DFT results

PBE+D3(BJ) run on ordered Hf₀.₅Zr₀.₅SeTe (Pm, No. 6), ε_[010] = -2%, uniaxial finished: longest distance from Zr to its first shell of neighbours = 2.903 Å, mean transverse strain = 0.369 %
PBEsol run on HfN₃Zr₂ (P-6m2, No. 187), under biaxial strain of +1% in the (0001) plane, other dimensions fixed finished: mean distance to the nearest neighbour = 2.278 Å, shortest distance from Hf to its first shell of neighbours = 2.272 Å, longest distance from Hf to its first shell of neighbours = 2.275 Å
PET-MAD-S 1.6 (machine-learned potential) run on ordered InP₀.₅As₀.₂₅Sb₀.₂₅ (Cm, No. 8) finished: energy of formation = -0.3 eV per atom
PBE run on Co₅Cu (P-3m1, No. 164), biaxially strained by +1.6% in the (0001) plane finished: lattice constant a = 2.533 Å, lattice constant c = 12.21 Å, density = 8.766 g/cm³, mean distance to the nearest neighbour = 2.473 Å, shortest distance from Cu to its first shell of neighbours = 2.533 Å, longest distance from Cu to its first shell of neighbours = 2.573 Å
PBEsol run on Ba2ZrPbO6 (P4/mmm) finished: volume = 15 Å³ per atom
PBE run on HfZrCN (R3m) finished: density of states within about 0.2 eV of the Fermi level = 0.240 states/eV per atom, mean Fermi velocity = 8.534 10⁵ m/s
GW (G0W0 from PBE) run on perovskite F₃KZn, ε_[001] = -0.75%, uniaxial finished: calculated band gap = 7.3 eV
PBEsol run on CrLa₂MnS₆ (Fm-3m, No. 225), using the La₂TiMnS₆ cell parameters finished: net moment = 0.7 μB per atom
HSE06@PBE run on Na2ZnS2 (Ibam) finished: calculated smallest direct gap = 3.391 eV
LDA run on GeIrNiSi (Pm, No. 6) (remark: doubtful: it includes the strain energy of another functional's geometry) finished: energy of formation = -0.5 eV per atom
SevenNet-l3i5+D3(BJ) (machine-learned potential) run on LaBiAl2O6 (P4/mmm) finished: lowest optical phonon at the zone centre (negative if imaginary) = -122.4 cm⁻¹
rVV10 run on graphite (C) (P6₃/mmc, No. 194) (remark: doubtful) finished: lattice constant c = 6.733 Å [experiment: a = 2.461, c = 6.701 Å (hexagonal, 293 K)]
PBEsol run on Ca4ScNbSe8 (C2/m) finished: energy of formation = -1.5 eV per atom
LDA run on TeSe3 (P4/mmm) finished: lowest optical phonon at the zone centre (negative if imaginary) = 63.43 cm⁻¹
MACE-MPA-0 (machine-learned potential) run on Mg3InGaO6 (R3m), -3% uniaxial strain along [0001] finished: volume = 12 Å³ per atom
PBEsol run on Lu₂O₆ScY (R3, No. 146), biaxially strained by -1% in the (11-20) plane finished: mean electron mass = 0.52 electron masses